| Compound | System | Functional | Remark | Initial-state O 1s core-level shift (CLS) from the mean O binding energy in the defect-free film [eV] | Initial-state ΔBE(O 1s) vs. the same atom without the defect [eV] |
|---|---|---|---|---|---|
| amorphous In-Ga-Zn oxide (In:Ga:Zn = 2:1:2) | O atom (neighbours Ga at 1.80 Å (which has 4 O), Ga at 1.89 Å (3 O), Zn at 1.95 Å (5 O); 3.0 Å from the defect) at an O vacancy with one H 3.2 Å away (charge -1; as H on metal; the missing O was bonded to 1 In, 1 Ga and 2 Zn; the metals nearest to the vacant site are Ga at 1.5 Å, In at 1.9 Å, Zn at 2.2 Å, In at 3.0 Å and In at 3.6 Å) | r2SCAN | not checked against measurements; a learned potential made the glass; metals trap two of the electrons, and in HSE06 such forms are almost never as stable as charge +1; without the cell's charged background, about 0.2 eV higher per unit of positive charge; with the core hole its sign may differ | -0.27 | -0.34 |
| amorphous indium-gallium oxide (1:5 In:Ga) | O atom (bonded to 1 In and 3 Ga; 3.92 Å from the defect) at an O vacancy holding one H (charge -1; as H on metal; the missing O was bonded to 1 In and 2 Ga; nearest metals Ga at 1.7 Å, In at 1.9 Å, Ga at 2.1 Å, Ga at 3.1 Å and Ga at 3.6 Å) | r2SCAN | not checked against measurements; a learned potential made the glass; metals trap two of the electrons, and in HSE06 such forms are almost never as stable as charge +1; without the cell's charged background, about 0.2 eV higher per unit of positive charge; with the core hole its sign may differ | -0.15 | 0.03 |
| amorphous In-Ga-Zn oxide (In:Ga:Zn = 1:2:1) | O atom (bonded to 2 In and 1 Ga; 3.21 Å from the defect) at an O vacancy (charge 0; the missing O was bonded to 2 In and 1 Ga; nearest metals Zn at 1.5 Å, Ga at 1.8 Å, In at 2.2 Å, In at 2.4 Å and In at 3.7 Å) | r2SCAN | not checked against measurements; a learned potential made the glass; with the core hole its sign may differ | 0.20 | 0.34 |
| amorphous In-Ga-Zn oxide (In:Ga:Zn = 3:1:1) | O atom (bonded to 3 In and 1 Ga; 2.84 Å from the defect) at an O vacancy holding two H (charge +2; as one H on metal and a hydroxyl; the missing O was bonded to 4 In; nearest metals In at 2.1 Å, In at 2.5 Å, In at 2.6 Å, In at 3.1 Å and In at 3.7 Å) | r2SCAN | not checked against measurements; a learned potential made the glass; without the cell's charged background, about 0.2 eV higher per unit of positive charge; with the core hole its sign may differ | 0.53 | 0.08 |
| amorphous gallium-zinc oxide (1:5 Ga:Zn) | O atom (bonded to 4 Zn; 3.72 Å from the defect) at an O vacancy (charge +2; the missing O was bonded to 1 Ga and 3 Zn; nearest metals Zn at 2.2 Å, Zn at 2.4 Å, Zn at 2.8 Å, Ga at 2.9 Å and Ga at 3.1 Å) | r2SCAN | not checked against measurements; a learned potential made the glass; includes a lasting rearrangement of the glass; without the cell's charged background, about 0.2 eV higher per unit of positive charge; with the core hole its sign may differ | 0.59 | 0.03 |
| amorphous In-Zn oxide (In:Zn = 1:2) | O atom (bonded to 4 In; 3.52 Å from the defect) at interstitial H (charge +1; as a hydroxyl; nearest metals Zn at 2.3 Å, Zn at 2.4 Å, In at 2.5 Å, Zn at 2.5 Å and Zn at 2.6 Å) | r2SCAN | not checked against measurements; a learned potential made the glass; without the cell's charged background, about 0.2 eV higher per unit of positive charge; with the core hole its sign may differ | -0.04 | 0.01 |
| amorphous gallium-zinc oxide (1:1 Ga:Zn) | O atom (bonded to 2 Ga and 2 Zn; to 2 Ga and 1 Zn without the defect; 3.11 Å from the defect) at interstitial H (charge -1; as a hydroxyl; nearest metals Zn at 2.2 Å, Zn at 2.4 Å, Ga at 2.5 Å, Ga at 3.0 Å and Ga at 3.0 Å) | r2SCAN | not checked against measurements; a learned potential made the glass; metals trap two of the electrons; includes a lasting rearrangement of the glass; without the cell's charged background, about 0.2 eV higher per unit of positive charge; with the core hole its sign may differ | 0.85 | 0.77 |
| amorphous indium-gallium oxide (1:1 In:Ga) | O atom (bonded to 2 In and 2 Ga; to 1 In and 2 Ga without the defect; 3.00 Å from the defect) at an O vacancy with one H 2.1 Å away (charge -1; as H on metal; the missing O was bonded to 2 In and 1 Ga; the metals nearest to the vacant site are Ga at 1.6 Å, In at 2.0 Å, In at 2.2 Å, In at 3.7 Å and Ga at 3.7 Å) | r2SCAN | not checked against measurements; a learned potential made the glass; it may ionize in a larger cell; metals trap two of the electrons, and in HSE06 such forms are almost never as stable as charge +1; without the cell's charged background, about 0.2 eV higher per unit of positive charge; with the core hole its sign may differ | 0.21 | -0.23 |
| amorphous In-Ga-Zn oxide (In:Ga:Zn = 3:2:1) | O atom (bonded to 1 In and 2 Ga; to 2 In and 2 Ga without the defect; 2.35 Å from the defect) at an O vacancy (charge +2; the missing O was bonded to 1 In and 2 Ga; nearest metals Ga at 1.9 Å, Ga at 2.1 Å, In at 2.1 Å, In at 3.3 Å and Ga at 3.5 Å) | r2SCAN | not checked against measurements; a learned potential made the glass; includes a lasting rearrangement of the glass; without the cell's charged background, about 0.2 eV higher per unit of positive charge; with the core hole its sign may differ | 0.61 | 0.80 |
| amorphous indium-gallium oxide (2:1 In:Ga) | O atom (bonded to 3 In and 1 Ga; 2.67 Å from the defect) at interstitial H (charge -1; as H on metal; nearest metals In at 2.0 Å, In at 2.0 Å, Ga at 3.0 Å, Ga at 3.2 Å and In at 3.5 Å) | r2SCAN | not checked against measurements; a learned potential made the glass; usually not the lowest form at this charge; includes a lasting rearrangement of the glass; without the cell's charged background, about 0.2 eV higher per unit of positive charge; with the core hole its sign may differ | -0.36 | -0.01 |
| amorphous Ga-Zn oxide (Ga:Zn = 1:2) | O atom (bonded to 1 Ga and 3 Zn; 2.89 Å from the defect) at an O vacancy holding two H (charge +2; as one H on metal and a hydroxyl; the missing O was bonded to 4 Zn; nearest metals Zn at 1.8 Å, Zn at 1.9 Å, Zn at 2.1 Å, Zn at 2.4 Å and Zn at 3.4 Å) | r2SCAN | not checked against measurements; a learned potential made the glass; without the cell's charged background, about 0.2 eV higher per unit of positive charge; with the core hole its sign may differ | 0.20 | -0.25 |
| a-InGaZnO (In:Ga:Zn = 1:1:2) | O atom (bonded to 4 Zn; 3.96 Å from the defect) at interstitial H (charge -1; as a hydroxyl; nearest metals Zn at 2.4 Å, Zn at 2.5 Å, Zn at 2.5 Å, Ga at 2.5 Å and Zn at 2.9 Å) | r2SCAN | not checked against measurements; a learned potential made the glass; it may ionize in a larger cell; metals trap two of the electrons, and in HSE06 such forms are almost never as stable as charge +1; without the cell's charged background, about 0.2 eV higher per unit of positive charge; with the core hole its sign may differ | -0.03 | 0.20 |
| a-InGaZnO (In:Ga:Zn = 2:1:3) | O atom (bonded to 2 In and 1 Zn; 2.95 Å from the defect) at interstitial H (charge -1; as H on metal; nearest metals Zn at 1.7 Å, In at 1.8 Å, Zn at 2.7 Å, Zn at 2.8 Å and Zn at 3.0 Å) | r2SCAN | not checked against measurements; a learned potential made the glass; usually not the lowest form at this charge; includes a lasting rearrangement of the glass; without the cell's charged background, about 0.2 eV higher per unit of positive charge; with the core hole its sign may differ | -0.63 | -0.10 |
| Ga2O3 in the amorphous phase | O atom (bonded to 3 Ga; 2.70 Å from the defect) at an O vacancy holding one H (charge +1; as H on metal; the missing O was bonded to 3 Ga; nearest metals Ga at 1.9 Å, Ga at 2.0 Å, Ga at 2.4 Å, Ga at 2.8 Å and Ga at 3.6 Å) | r2SCAN | not checked against measurements; a learned potential made the glass; without the cell's charged background, about 0.2 eV higher per unit of positive charge; with the core hole its sign may differ | 0.83 | 0.23 |
| amorphous In2O3 | O atom (bonded to 3 In; 2.64 Å from the defect) at an O vacancy holding one H (charge -1; as H on metal; the missing O was bonded to 3 In; nearest metals In at 1.7 Å, In at 1.9 Å, In at 2.2 Å, In at 3.3 Å and In at 3.7 Å) | r2SCAN | not checked against measurements; a learned potential made the glass; the structure isn't a minimum in HSE06; it may ionize in a larger cell; metals trap two of the electrons, and in HSE06 such forms are almost never as stable as charge +1; without the cell's charged background, about 0.2 eV higher per unit of positive charge; with the core hole its sign may differ | -0.40 | -0.17 |
| amorphous indium-zinc oxide (2:1 In:Zn) | O atom (bonded to 2 In and 2 Zn; 2.84 Å from the defect) at an O vacancy holding one H (charge +1; as H on metal; the missing O was bonded to 3 In and 1 Zn; nearest metals In at 2.1 Å, Zn at 2.4 Å, In at 2.6 Å, In at 2.7 Å and In at 3.0 Å) | r2SCAN | not checked against measurements; a learned potential made the glass; includes a lasting rearrangement of the glass; without the cell's charged background, about 0.2 eV higher per unit of positive charge; with the core hole its sign may differ | 0.16 | 0.16 |
| a-InGaZnO (In:Ga:Zn = 1:1:4) | O atom (bonded to 4 Zn; 3.73 Å from the defect) at an O vacancy (charge 0; the missing O was bonded to 1 Ga and 2 Zn; nearest metals Ga at 1.5 Å, Zn at 1.7 Å, Zn at 2.2 Å, Zn at 3.1 Å and Zn at 3.2 Å) | r2SCAN | not checked against measurements; a learned potential made the glass; with the core hole its sign may differ | 0.17 | -0.04 |
| a-InGaZnO (In:Ga:Zn = 4:1:1) | O atom (bonded to 2 In and 1 Ga; 3.53 Å from the defect) at an O vacancy holding one H (charge -1; as H on metal; the missing O was bonded to 3 In; nearest metals In at 1.4 Å, In at 2.2 Å, In at 2.6 Å, In at 3.6 Å and Ga at 3.8 Å) | r2SCAN | not checked against measurements; a learned potential made the glass; metals trap two of the electrons, and in HSE06 such forms are almost never as stable as charge +1; includes a lasting rearrangement of the glass; without the cell's charged background, about 0.2 eV higher per unit of positive charge; with the core hole its sign may differ | 0.04 | -0.12 |
| amorphous indium-zinc oxide (5:1 In:Zn) | O atom (of a hydroxyl; neighbours Zn at 1.97 Å (which has 3 O), In at 2.13 Å (6 O), In at 2.36 Å (6 O); H at 1.048 Å; 1.05 Å from the defect) at interstitial H (charge -1; as a hydroxyl; nearest metals Zn at 2.4 Å, In at 2.6 Å, In at 2.6 Å, In at 2.7 Å and In at 2.9 Å) | r2SCAN | not checked against measurements; a learned potential made the glass; metals trap two of the electrons, and in HSE06 such forms are almost never as stable as charge +1; includes a lasting rearrangement of the glass; without the cell's charged background, about 0.2 eV higher per unit of positive charge; with the core hole its sign may differ | -0.11 | 0.19 |
| amorphous indium-zinc oxide (1:3 In:Zn) | O atom (bonded to 1 In and 2 Zn; 3.19 Å from the defect) at an O vacancy (charge 0; the missing O was bonded to 1 In and 3 Zn; nearest metals Zn at 1.8 Å, Zn at 1.9 Å, In at 2.2 Å, Zn at 2.8 Å and Zn at 3.4 Å) | r2SCAN | not checked against measurements; a learned potential made the glass; with the core hole its sign may differ | -0.60 | 0.14 |
| amorphous In-Ga oxide (In:Ga = 1:2) | O atom (bonded to 2 In and 1 Ga; 3.76 Å from the defect) (the lower in shift of 2 such) at interstitial H (charge +1; as a hydroxyl; nearest metals Ga at 2.2 Å, Ga at 2.4 Å, Ga at 2.5 Å, In at 2.9 Å and Ga at 3.3 Å) | r2SCAN | not checked against measurements; a learned potential made the glass; without the cell's charged background, about 0.2 eV higher per unit of positive charge; with the core hole its sign may differ | -0.17 | 0.03 |
| amorphous In-Ga-Zn oxide (In:Ga:Zn = 1:4:1) | O atom (bonded to 1 In and 2 Ga; 2.61 Å from the defect) at an O vacancy holding two H (charge +2; as one H on metal and a hydroxyl; the missing O was bonded to 2 Ga and 1 Zn; nearest metals Ga at 1.9 Å, Ga at 2.2 Å, Zn at 2.6 Å, Ga at 3.0 Å and Ga at 3.6 Å) | r2SCAN | not checked against measurements; a learned potential made the glass; without the cell's charged background, about 0.2 eV higher per unit of positive charge; with the core hole its sign may differ | 0.26 | 0.10 |
| a-InGaZnO (In:Ga:Zn = 5:1:3) | O atom (bonded to 4 In; to 3 In without the defect; 2.97 Å from the defect) at an O vacancy holding one H (charge -1; as H on metal; the missing O was bonded to 2 In and 2 Zn; nearest metals In at 1.7 Å, In at 2.0 Å, Zn at 2.3 Å, Zn at 2.9 Å and Ga at 3.6 Å) | r2SCAN | not checked against measurements; a learned potential made the glass; it may ionize in a larger cell; metals trap two of the electrons, and in HSE06 such forms are almost never as stable as charge +1; without the cell's charged background, about 0.2 eV higher per unit of positive charge; with the core hole its sign may differ | 0.00 | 0.35 |
| amorphous In-Ga-Zn oxide (In:Ga:Zn = 5:1:6) | O atom (bonded to 1 In, 1 Ga and 2 Zn; 3.53 Å from the defect) at an O vacancy holding two H (charge 0; as two H on metals; the missing O was bonded to 4 Zn; nearest metals Zn at 1.9 Å, Zn at 1.9 Å, Zn at 1.9 Å, Zn at 2.2 Å and Ga at 3.5 Å) | r2SCAN | not checked against measurements; a learned potential made the glass; with the core hole its sign may differ | 0.55 | 0.05 |